First-principles data

With r2SCAN+rVV10, we obtain for a short-circuited metal-ferroelectric-metal capacitor of P4mm PbTiO3(001) with SrO-terminated SrRuO3(001) as the metal (17 cation planes thick, ending in TiO2, cubic perovskite SrRuO3 strained to fit the film, abrupt single-domain model, with Al in place of all the outermost cations at its top interface, polarized toward the top interface, reached by spontaneous reversal from the opposite polarity, planes counted from the interface that the polarization points away from) (remark: not checked against measurements) a density of states at the Fermi level in cation plane 13 of 1.7e-05 per eV per cation, a density of states at the Fermi level in cation plane 14 of 8.1e-05 per eV per cation, a density of states at the Fermi level in cation plane 15 of 0.00078 per eV per cation, a density of states at the Fermi level in cation plane 16 of 0.0030 per eV per cation and a density of states at the Fermi level in cation plane 17 of 0.00056 per eV per cation.
Calculations on a shorted capacitor of tetragonal (P4mm) BaTiO3 (001) between SrO-ended SrRuO3(001) electrodes (17 cation planes thick, ending in TiO2, cubic perovskite SrRuO3 strained to fit the film, abrupt single-domain model, with Zr in place of all the outermost cations at its top interface, polarized toward the top interface, planes counted from the interface that the polarization points away from) with r2SCAN+rVV10 (remark: not checked against measurements) yield a density of states at the Fermi level in cation plane 13 of 3.4e-05 per eV per cation, a density of states at the Fermi level in cation plane 14 of 6.6e-06 per eV per cation, a density of states at the Fermi level in cation plane 15 of 0.00064 per eV per cation, a density of states at the Fermi level in cation plane 16 of 0.00055 per eV per cation and a density of states at the Fermi level in cation plane 17 of 0.014 per eV per cation.
With r2SCAN+rVV10, we obtain for a shorted capacitor of tetragonal (P4mm) PbTiO3 (001) between VO2-ended SrVO3(001) electrodes (17 cation planes thick, ending in PbO, cubic perovskite SrVO3 strained to fit the film, abrupt single-domain model, planes counted from the interface that the polarization points away from) (remark: not checked against measurements) a density of states at the Fermi level in cation plane 13 of 0.0034 per eV per cation, a density of states at the Fermi level in cation plane 14 of 0.41 per eV per cation, a density of states at the Fermi level in cation plane 15 of 0.0086 per eV per cation, a density of states at the Fermi level in cation plane 16 of 0.63 per eV per cation and a density of states at the Fermi level in cation plane 17 of 0.034 per eV per cation.
With r2SCAN+rVV10, we obtain for a short-circuited metal-ferroelectric-metal capacitor of P4mm PbTiO3(001) with SrO-terminated SrIrO3(001) as the metal (17 cation planes thick, ending in TiO2, cubic perovskite SrIrO3 strained to fit the film, abrupt single-domain model, planes counted from the interface that the polarization points away from) (remark: not checked against measurements) a density of states at the Fermi level in cation plane 13 of 1.4e-05 per eV per cation, a density of states at the Fermi level in cation plane 14 of 2.2e-05 per eV per cation, a density of states at the Fermi level in cation plane 15 of 0.0022 per eV per cation, a density of states at the Fermi level in cation plane 16 of 0.00071 per eV per cation and a density of states at the Fermi level in cation plane 17 of 0.011 per eV per cation.
With r2SCAN+rVV10, we obtain for a T-phase (P4mm) PbTiO3 (001) layer between two grounded Pt (001) contacts (17 cation planes thick, ending in PbO, fcc Pt strained to fit the film, abrupt single-domain model, with Ca in place of all the outermost cations at its top interface, polarized toward the top interface, planes counted from the interface that the polarization points away from) (remark: not checked against measurements) a density of states at the Fermi level in cation plane 13 of 0.00097 per eV per cation, a density of states at the Fermi level in cation plane 14 of 0.15 per eV per cation, a density of states at the Fermi level in cation plane 15 of 0.00093 per eV per cation, a density of states at the Fermi level in cation plane 16 of 0.078 per eV per cation and a density of states at the Fermi level in cation plane 17 of 0.026 per eV per cation.
Calculations on a shorted capacitor of tetragonal (P4mm) PbTiO3 (001) between Cr(001) electrodes (17 cation planes thick, ending in TiO2, bcc Cr strained to fit the film, abrupt single-domain model, planes counted from the interface that the polarization points away from) with r2SCAN+rVV10 (remark: not checked against measurements) yield a density of states at the Fermi level in cation plane 13 of 0.38 per eV per cation, a density of states at the Fermi level in cation plane 14 of 0.0076 per eV per cation, a density of states at the Fermi level in cation plane 15 of 0.55 per eV per cation, a density of states at the Fermi level in cation plane 16 of 0.073 per eV per cation and a density of states at the Fermi level in cation plane 17 of 0.39 per eV per cation.
With r2SCAN+rVV10, we obtain for a T-phase (P4mm) BaTiO3 (001) layer between two grounded Au (001) contacts (16 cation planes thick, ending in TiO2 below and BaO above, fcc Au strained to fit the film, abrupt single-domain model, polarized toward the top interface, reached by spontaneous reversal from the opposite polarity, planes counted from the interface that the polarization points away from) (remark: not checked against measurements) a density of states at the Fermi level in cation plane 13 of 0.00065 per eV per cation, a density of states at the Fermi level in cation plane 14 of 0.00021 per eV per cation, a density of states at the Fermi level in cation plane 15 of 0.0086 per eV per cation and a density of states at the Fermi level in cation plane 16 of 0.020 per eV per cation.
Calculations on a T-phase (P4mm) PbTiO3 (001) layer between two grounded Ag (001) contacts (17 cation planes thick, ending in TiO2, fcc Ag strained to fit the film, abrupt single-domain model, planes counted from the interface that the polarization points away from) with r2SCAN+rVV10 (remark: not checked against measurements; the electrode is strained by up to 5.0%) yield a density of states at the Fermi level in cation plane 13 of 0.57 per eV per cation, a density of states at the Fermi level in cation plane 14 of 0.0097 per eV per cation, a density of states at the Fermi level in cation plane 15 of 1.4 per eV per cation, a density of states at the Fermi level in cation plane 16 of 0.021 per eV per cation and a density of states at the Fermi level in cation plane 17 of 1.6 per eV per cation.
With r2SCAN+rVV10, we obtain for a short-circuited capacitor of tetragonal P4mm KNbO3(001) with TiN(001) electrodes (17 cation planes thick, ending in NbO2, rock-salt TiN strained to fit the film, abrupt single-domain model, planes counted from the interface that the polarization points away from) (remark: not checked against measurements; the electrode is strained by up to 6.0%) a density of states at the Fermi level in cation plane 13 of 0.51 per eV per cation, a density of states at the Fermi level in cation plane 14 of 0.0077 per eV per cation, a density of states at the Fermi level in cation plane 15 of 0.59 per eV per cation, a density of states at the Fermi level in cation plane 16 of 0.0078 per eV per cation and a density of states at the Fermi level in cation plane 17 of 0.52 per eV per cation.
With r2SCAN+rVV10, we obtain for a T-phase (P4mm) BaTiO3 (001) layer between two grounded Cr (001) contacts (16 cation planes thick, ending in TiO2 below and BaO above, bcc Cr strained to fit the film, single domain, polarized away from the top interface, reached by spontaneous reversal from the opposite polarity, planes counted from the interface that the polarization points away from) (remark: not checked against measurements) a density of states at the Fermi level in cation plane 13 of 0.0024 per eV per cation, a density of states at the Fermi level in cation plane 14 of 0.17 per eV per cation, a density of states at the Fermi level in cation plane 15 of 0.011 per eV per cation and a density of states at the Fermi level in cation plane 16 of 0.40 per eV per cation.